Simulation summary

According to AM05, monoclinic GaAl2As2P in Cm (+3.6% uniaxial strain parallel to [100]) (remark: doubtful: it includes the strain energy of another functional's geometry) has an energy relative to the unstrained cell of 16.42 meV/atom.
At the PBE level, orthorhombic MgZnCu in Imma (+1.2% uniaxial strain parallel to [100]) (remark: doubtful) shows an energy relative to the unstrained cell of 0.987 meV/atom.